DFT results

Formula; Case; Functional; Remark; Molecular ΔE_ads (negative for binding) [eV]
bare Ru(0001) surface; "methoxo(methyl)bis(methylcyclopentadienyl)hafnium adsorbed on a full inhibitor layer of ethanol (bound by EtOH → C2H5O* + ½ H2; 5.7 per nm²), less one molecule per cell,, 1.57 nm² cell"; rev-vdW-DF2//r2SCAN+rVV10; not checked against measurements; -0.57
a-Al2O3 with a surface OH coverage of 7.2 per nm²; "isopropoxodimethylaluminium adsorbed on a full inhibitor layer of acetic acid (bound by AcOH + OH* → C2H3O2* + H2O; 5.4 per nm²), less one molecule per cell,, 1.11 nm² cell"; ωB97M-V//r2SCAN+rVV10; "not checked against measurements; one patch of a glass that a learned potential made; the reference layer relaxed to a lower form; the slab has a lower form"; -1.73
AlN(0001), with NH2 on three in four of the top Al atoms and NH3 on the rest; (1,3-cyclohexadiene)(p-cymene)ruthenium adsorbed, 1.00 nm² cell; ωB97M-V//r2SCAN+rVV10; "not checked against measurements; crowded by its periodic images; the polar slab has an unscreened field"; -1.02
bare Cu(100) surface; (dimethylamino)trimethylsilane adsorbed, 1.01 nm² cell; rev-vdW-DF2//r2SCAN+rVV10; this method missed its lab check on desorption; -0.77
clean TiN (100) facet; "bis(ethylcyclopentadienyl)ruthenium adsorbed on a full inhibitor layer of 1,3-dimethylimidazol-2-ylidene (bound by IMe → C5H7N2* + ½ H2; 3.4 per nm²), 1.78 nm² cell"; optB88-vdW//r2SCAN+rVV10; "not checked against measurements; its electronic state is in doubt"; -0.98
bare Pt(111) surface; "tetrakis(dimethylamido)hafnium adsorbed on a full inhibitor layer of acetylacetone (enol) (bound by Hacac → C5H7O2* + ½ H2; 2.4 per nm²), 1.67 nm² cell"; optB88-vdW//r2SCAN+rVV10; not checked against measurements; -1.03
H-terminated Si(110) (one H per top-layer Si atom); (dimethylamino)trimethylsilane adsorbed, 1.25 nm² cell; optB88-vdW//r2SCAN+rVV10; not checked against measurements; -0.60
amorphous TiO2 with 4.1 OH per nm²; "tricarbonyl(trimethylenemethane)ruthenium adsorbed on a full inhibitor layer of pyridine (bound by pyridine + H* → C5H6N*; 1.4 per nm²), less one molecule per cell,, 1.46 nm² cell"; r2SCAN+rVV10; "not checked against measurements; one patch of a glass that a learned potential made"; -0.69
a-Ta2O5 with a surface OH coverage of 4.7 per nm²; pyridine adsorbed, 1.27 nm² cell; ωB97M-V//r2SCAN+rVV10; "not checked against measurements; one patch of a glass that a learned potential made; the slab has a lower form"; -1.52
bare Mo(110); "MoOCl4 adsorbed on a full inhibitor layer of aniline (bound by aniline → C6H6N* + ½ H2; 2.6 per nm²), 1.54 nm² cell"; optB88-vdW//r2SCAN+rVV10; "not checked against measurements; the adsorbed precursor is ionized, so this holds only at about one per cell"; -2.47
a-SiO2 with a surface OH coverage of 4.1 per nm²; "Mo(CO)6 adsorbed on a full inhibitor layer of trimethoxy(phenyl)silane (bound by SiPh(OMe)3 + H* → SiC8H11O2* + CH4O; 2.1 per nm²), less one molecule per cell,, 1.45 nm² cell"; HSE06-D3(BJ)//r2SCAN+rVV10; "not checked against measurements; one patch of a glass that a learned potential made; the reference layer relaxed to a lower form; the slab has a lower form"; -0.89
W(110) with a (2×1) array of threefold-coordinated O adatoms at a coverage of 0.5 ML; H2 adsorbed, 1.13 nm² cell; rev-vdW-DF2//r2SCAN+rVV10; not checked against measurements; -0.06
bare Co(0001) surface; "tricarbonyl(trimethylenemethane)ruthenium adsorbed on a full inhibitor layer of acetylacetone (enol) (bound by Hacac → C5H7O2* + ½ H2; 2.7 per nm²), 1.47 nm² cell"; rev-vdW-DF2//r2SCAN+rVV10; not checked against measurements; -0.44
Cu2O(100) model of the Cu native oxide, with 5.6 bridging OH sites per nm²; "H2 adsorbed on a full inhibitor layer of bis(dimethylamino)dimethylsilane (bound by SiMe2(NMe2)2 + H* → SiC4H12N* + C2H7N; 1.4 per nm²), 1.43 nm² cell"; HSE06-D3(BJ)//r2SCAN+rVV10; r2SCAN+rVV10 missed its lab check on layers' densities and losses; -0.04
β-Si3N4(0001) with 6.0 OH/nm² and 6.0 NH/nm²; acetylacetone (enol) adsorbed, 1.50 nm² cell; HSE06-D3(BJ)//r2SCAN+rVV10; "not checked against measurements; the slab has a lower form"; -0.78
amorphous WO3, OH coverage 4.1 nm⁻² (native WOx model); tricarbonyl(2,3-dimethylbutadiene)ruthenium adsorbed, 1.46 nm² cell; HSE06-D3(BJ)//r2SCAN+rVV10; "not checked against measurements; one patch of a glass that a learned potential made"; -0.70
a-HfO2 with a surface OH coverage of 6.7 per nm²; "methoxo(methyl)bis(methylcyclopentadienyl)hafnium adsorbed on a full inhibitor layer of bis(dimethylamino)dimethylsilane (bound by SiMe2(NMe2)2 + H* → SiC4H12N* + C2H7N; 1.7 per nm²), less one molecule per cell,, 1.19 nm² cell"; HSE06-D3(BJ)//r2SCAN+rVV10; "not checked against measurements; one patch of a glass that a learned potential made"; -1.67
amorphous Si2N2O (1.7 NH2/nm², 3.4 OH/nm², 3.4 NH/nm²); "tricarbonyl(trimethylenemethane)ruthenium adsorbed on a full inhibitor layer of (dimethylamino)trimethylsilane (bound by SiMe3(NMe2) + H* → SiC3H9* + C2H7N; 2.5 per nm²), less one molecule per cell,, 1.18 nm² cell"; r2SCAN+rVV10; "not checked against measurements; one patch of a glass that a learned potential made; the slab has a lower form"; -0.63